First-principles data

## TeP2O6F2 (P-3)
LDA results
conduction-band effective mass: 1.21 mₑ

## AlSiS₃ (P-31m)
r2SCAN results
conduction-band effective mass: 0.44 mₑ

## In₂ZnSe₃S (Cm)
PBEsol results
conduction-band effective mass: 0.12 mₑ

## CdI2-type CaI2 (P-3m1), sheet, 4 layers
LDA results
conduction-band effective mass: 0.60 mₑ

## In2AlGa3N6 (Pm)
PBEsol results
conduction-band effective mass: 0.12 mₑ

## CsRb2Au3SbAs (R3m)
r2SCAN+D3(BJ) results
remark: doubtful
conduction-band effective mass: 0.34 mₑ

## NaHClBr (Cm)
TASK results
conduction-band effective mass: 0.87 mₑ

## In₂CuAgS₄ (I-42m)
r2SCAN results
conduction-band effective mass: 0.08 mₑ

## Cu2ZrS3 (C2/m)
HISS results
conduction-band effective mass: 0.85 mₑ

## LuYGe₂O₇ (C2)
AM05 results
conduction-band effective mass: 0.43 mₑ

## Na₂CsF₃ (Immm)
PBEsol results
conduction-band effective mass: 0.51 mₑ

## Cd₇ZnHg₂S₄Se₆ (Cm)
r2SCAN results
conduction-band effective mass: 0.08 mₑ

## NbSe₂Cl₂ (P-1), isolated sheet, 2 monolayers
LDA results
conduction-band effective mass: 2.21 mₑ

## Sn₅BaTe₆ (C2/m)
LDA results
remark: doubtful
conduction-band effective mass: 0.13 mₑ

## GaAlMgSe₂Te₂ (C2)
MS2 results
remark: doubtful
conduction-band effective mass: 0.39 mₑ

## Mo₂BiYN₆ (C2/c)
PBEsol results
conduction-band effective mass: 0.70 mₑ

## H₃CdSI₃ (P1), isolated sheet, 4 monolayers
HISS results
conduction-band effective mass: 0.40 mₑ

## LaCO₃F (P-62m)
PBEsol results
remark: doubtful
conduction-band effective mass: 8.18 mₑ

## ZnPS3 (P-1), sheet, 2 layers
HISS results
conduction-band effective mass: 0.65 mₑ

## Hg₂Zn₆S₆TeSe (Imm2)
HSE06 results
conduction-band effective mass: 0.15 mₑ

## Ga₂GeSe (I-42d)
PBEsol results
conduction-band effective mass: 0.02 mₑ

## CrLiKO₄ (I-4)
PBEsol results
remark: doubtful
conduction-band effective mass: 4.64 mₑ

## Pb₂SnCd₃Na₃K₃S₁₂ (C2)
r2SCAN results
conduction-band effective mass: 0.46 mₑ

## Bi₂Ag₃CuO₆ (Pc)
PBEsol results
conduction-band effective mass: 1.69 mₑ

## rocksaline WMgN₂
r2SCAN results
conduction-band effective mass: 0.48 mₑ

## SiBiTe3 (P-31m)
LDA results
conduction-band effective mass: 0.17 mₑ

## GaAl₂InAs₂Sb₂ (Cm)
r2SCAN results
conduction-band effective mass: 0.12 mₑ

## ZnSn₃O₄ (Amm2), isolated sheet, 3 monolayers
r2SCAN+D3(BJ) results
remark: doubtful
conduction-band effective mass: 0.79 mₑ

## KRhSeS (C2/m)
SOGGA results
remark: doubtful
conduction-band effective mass: 0.51 mₑ

## ZnCs₄As₂ (R-3m)
HSE06 results
conduction-band effective mass: 0.27 mₑ

## CdZnLi₂Rb₂Se₄ (C222)
r2SCAN results
conduction-band effective mass: 0.22 mₑ

## AuGaBrI3 (P1)
r2SCAN+D3(BJ) results
remark: doubtful
conduction-band effective mass: 0.43 mₑ